Computed values

| Crystal | System | Theory | Result |
|---|---|---|---|
| (111) face of bare copper | ordered monolayer of the sulfonic acid C4H10O3S (R-SO3H → RSO3* + ½ H2, R = butyl), 4.55 molecules per nm², 1 per cell | rev-vdW-DF2 | number of gauche bonds in the tails 0 per cell; mean number of bonds to the surface 2 per molecule; mean bond length from the molecule's O to the surface's Cu 2.00 Å |
| bare Co(0001) | ordered monolayer of the thiol C11H24S (R-SH → RS* + ½ H2, R = undecyl), 5.44 molecules per nm², 2 per cell | rev-vdW-DF2 | number of gauche bonds in the tails 0 per cell; mean number of bonds to the surface 3 per molecule; mean bond length from the molecule's S to the surface's Co 2.32 Å |
| clean monoclinic HfO2(-111) | ordered monolayer of the amine C4H11N (R-NH2 → RNH2*, R = butyl), 2.29 molecules per nm², 1 per cell | rev-vdW-DF2 | number of gauche bonds in the tails 0 per cell; mean number of bonds to the surface 1 per molecule; bond length from the molecule's N to the surface's Hf 2.35 Å |